Calculations on Fe5Ge (P-3m1) (no spin) with RPA@PBEsol (remark: doubtful: it includes the strain energy of another functional's geometry) yield an E − E$_{FM}$ (reference started ferromagnetic) of 399.0 meV per Fe atom.
Calculations on Fe3Si (Fm-3m) (no spin) with RPA@PBEsol (remark: doubtful: it includes the strain energy of another functional's geometry) yield an E − E$_{FM}$ (reference started ferromagnetic) of 309.7 meV per Fe atom.
With r²SCAN, we obtain for tetragonal FeRbCs$_2$F$_6$ (I4/m, No. 87) (spin-paired calculation) (remark: doubtful: it includes the strain energy of another functional's geometry) an E − E$_{FM}$ (reference started ferromagnetic) of 2244 meV per Fe atom.
With LDA (VWN), we obtain for ZrTa2Fe3 (P4/mmm) (no spin) (remark: doubtful: it includes the strain energy of another functional's geometry) an E − E$_{FM}$ (reference started ferromagnetic) of 2.57 meV per Fe atom.
Calculations on orthorhombic Al$_2$FeSc (Cmcm, No. 63) (spin-paired calculation) with r²SCAN (remark: doubtful: it includes the strain energy of another functional's geometry) yield an E − E$_{FM}$ (reference started ferromagnetic) of 267.1 meV per Fe atom.
With BLYP+SOC, we obtain for tetragonal FeWTa$_2$ (P4/mmm, No. 123) (antiferromagnetic order between adjacent (001) planes) (remark: doubtful: it includes the strain energy of another functional's geometry) an E − E$_{FM}$ (reference started ferromagnetic) of 6.17 meV per Fe atom.
Calculations on Fe2Pd3Au (P4/mmm) (no spin) with r²SCAN (remark: doubtful: it includes the strain energy of another functional's geometry) yield an E − E$_{FM}$ (reference started ferromagnetic) of 1778 meV per Fe atom.
With mBEEF, we obtain for tetragonal FeNb$_4$Ta$_3$ (P4/mmm, No. 123) (antiferromagnetic order between adjacent (110) planes) (remark: doubtful: it includes the strain energy of another functional's geometry) an E − E$_{FM}$ (reference started ferromagnetic) of 121.3 meV per Fe atom.